Simulation summary

compound	symmetry	case	functional	remark	total energy with respect to the C2-ordered phase [meV/atom]
orthorhombic ordered Ta0.5Nb0.5P	No. 44	-	LAK	doubtful: it includes the strain energy of another functional's geometry	-0.470
monoclinic LuO7Si2Y	No. 12	-	vdW-DF-cx	doubtful: it includes the strain energy of another functional's geometry	0.140
monoclinic ordered Sn0.5Ge0.5Te	No. 12	C2/m ordered phase	RPBE	doubtful: it includes the strain energy of another functional's geometry	5.749
monoclinic ordered TiSi0.5Ge1.5	No. 7	-	MACE-MPA-0 (machine-learned potential)	-	-3.626
monoclinic ordered CdSnAs0.5P1.5	No. 8	-	HSE03	doubtful: it includes the strain energy of another functional's geometry	31.61
monoclinic ordered NbAs0.25P0.75	No. 9	Cc ordering, 38% unlike pairs	r2SCAN	doubtful: it includes the strain energy of another functional's geometry	-5.046
orthorhombic ordered In0.4Ga0.4Al0.2Sb	No. 21	-	LDA	doubtful: it includes the strain energy of another functional's geometry	0.636